DFT results

crystal  method  remark  result
film of hexagonal Na$_3$P (10$\bar{1}$0) on tetragonal Li$_2$CN$_2$ (101)  r²SCAN+rVV10  -  separation work 0.318 J/m2; minimum atom–atom distance between film and substrate 2.51 Å; interface dipole barrier 0.0152 eV
film of hexagonal Co (0001) on cubic CdF$_2$ (111)  r²SCAN+rVV10  this method failed a lab check: work of separation  separation work 0.926 J/m2
film of cubic NbN (100) on cubic KCl (100)  r²SCAN+rVV10  this method failed a lab check: work of separation  separation work 0.499 J/m2
VC (001) with a W (110) overlayer  r²SCAN+rVV10  -  ideal work of separation (W$_{sep}$) 4.37 J/m2; effective work of adhesion min(W$_{sep}$, 2γ_metal) 4.37 J/m2; angle of contact 83.2 degrees; interface distance d$_{int}$ 1.47 Å
film of tetragonal YSi$_2$ (001) on cubic MgO (100)  r²SCAN+rVV10  this method failed a lab check: work of separation  separation work 0.480 J/m2
film of cubic ScSb (100) on cubic NaBr (100)  r²SCAN+rVV10  this method failed a lab check: work of separation  separation work 0.629 J/m2
Pm-3m LaPd3(110) on I-42d CuInSe2(110)  r²SCAN+rVV10  this method failed a lab check: work of separation  separation work 1.97 J/m2
F-43m ZnSe(110) on Fm-3m HfO2(110)  r²SCAN+rVV10  -  separation work 0.713 J/m2; minimum atom–atom distance between film and substrate 1.86 Å; interface dipole barrier 1.91 eV
MgAl$_2$O$_4$ (001) with a Mo (110) overlayer  r²SCAN+rVV10  this method failed a lab check: a work of adhesion's change between two substrates  ideal work of separation (W$_{sep}$) 1.03 J/m2; effective work of adhesion min(W$_{sep}$, 2γ_metal) 1.03 J/m2; angle of contact 134 degrees
Im-3m Mo(100) on P42/mnm SnO2(100)  r²SCAN+rVV10  this method failed a lab check: work of separation  separation work 3.47 J/m2
F-43m BP(111)A on 4H SiC(0001)B, fit 2  r²SCAN+rVV10  -  separation work 5.72 J/m2; minimum atom–atom distance between film and substrate 1.69 Å; interface dipole barrier 0.449 eV
P63mc CdS(10-10) on P21 Te2O5(10-1), fit 2  r²SCAN+rVV10  -  separation work 0.619 J/m2; minimum atom–atom distance between film and substrate 1.64 Å; interface dipole barrier -0.208 eV
film of cubic Au (100) on monoclinic ZrO$_2$ (11$\bar{1}$), fit 2  r²SCAN+rVV10  this method failed a lab check: work of separation  separation work 0.828 J/m2
film of cubic NaF (100) on cubic Li$_2$Te (110), fit 4  r²SCAN+rVV10  -  separation work 0.320 J/m2; minimum atom–atom distance between film and substrate 1.96 Å; interface dipole barrier -2.19 eV
film of cubic YP (100) on cubic AgCl (100)  r²SCAN+rVV10  this method failed a lab check: work of separation  separation work 1.45 J/m2
film of cubic LiBr (100) on rhombohedral Ba$_2$NF (10$\bar{1}$4)  r²SCAN+rVV10  -  separation work 0.694 J/m2; minimum atom–atom distance between film and substrate 1.93 Å; interface dipole barrier 1.94 eV
film of cubic MgO (100) on tetragonal CuAlTe$_2$ (001)  r²SCAN+rVV10  -  separation work 0.208 J/m2; minimum atom–atom distance between film and substrate 3.10 Å; interface dipole barrier -0.230 eV
film of cubic KF (100) on orthorhombic CdP$_2$ (100), fit 2  r²SCAN+rVV10  -  separation work 0.287 J/m2; minimum atom–atom distance between film and substrate 2.35 Å; interface dipole barrier -1.83 eV
Fm-3m KI(110) on P63/mmc SrCuAs(10-12), fit 2  r²SCAN+rVV10  -  separation work 0.468 J/m2; minimum atom–atom distance between film and substrate 2.78 Å; interface dipole barrier -1.00 eV
film of cubic NbN (100) on cubic NbC (100)  r²SCAN+rVV10  -  separation work 3.39 J/m2; minimum atom–atom distance between film and substrate 2.18 Å; work function of the film minus that of the substrate -0.472 eV
film of rhombohedral PtCoO$_2$ (01$\bar{1}$2) on hexagonal GaN (0001)A  r²SCAN+rVV10  this method failed a lab check: work of separation  separation work 2.25 J/m2
I-42d CuBSe2(110) on Cmce FeSi2(010)  r²SCAN+rVV10  -  separation work 1.06 J/m2; minimum atom–atom distance between film and substrate 2.06 Å; interface dipole barrier 0.142 eV
Ca-terminated CaZrO$_3$ (010) with a Nb (110) overlayer  r²SCAN+rVV10  this method failed a lab check: a work of adhesion's change between two substrates  ideal work of separation (W$_{sep}$) 1.49 J/m2; effective work of adhesion min(W$_{sep}$, 2γ_metal) 1.49 J/m2; angle of contact 113 degrees
film of cubic LiF (100) on cubic CoAl$_2$O$_4$ (110), fit 2  r²SCAN+rVV10  -  separation work 0.653 J/m2; minimum atom–atom distance between film and substrate 1.88 Å; interface dipole barrier -2.23 eV